{"formula": "SnIn3Pt4Zr4Li3", "sg": "R3m", "xc": "HSE06 with spin-orbit coupling", "calculated band gap [eV]": 1.40}
{"formula": "Sr3Al2Si3O12", "sg": "Ia-3d", "xc": "r2SCAN0", "net magnetic moment [μB/atom]": 0.00}
{"formula": "Th4Al6La3CaSi6O10", "sg": "R3m", "xc": "r2SCAN meta-GGA", "formation energy [eV/atom]": -2.27}
{"formula": "Sn2MgTe3", "sg": "P-3m1", "xc": "r2SCAN+rVV10", "shear modulus [GPa]": 27, "Young's modulus [GPa]": 68}
{"formula": "Cu4Nb5Zr2Sc", "sg": "P4/mmm", "case": "spin-orbit: if heavy", "xc": "anisotropic Eliashberg theory in r2SCAN", "superconducting temperature by anisotropic Eliashberg theory in r2SCAN, with any correction for spin-orbit coupling [K]": 9.8}
{"formula": "Pt4AsS7", "sg": "P2/m", "xc": "r2SCAN meta-GGA", "shear modulus [GPa]": 32, "Young's modulus [GPa]": 81}
{"formula": "In6Ga4Te25", "sg": "I-4", "xc": "r2SCAN+rVV10", "volume [Å³/atom]": 33.2}
{"formula": "BiSnCs", "sg": "Imm2", "case": "temperature: 300", "xc": "Boltzmann equation in PET-MAD, on a structure that the potential relaxed and DFT didn't", "mean width of the phonons, as a share of their frequency, at 300 K by the Boltzmann equation in a learned potential [%]": 11.34}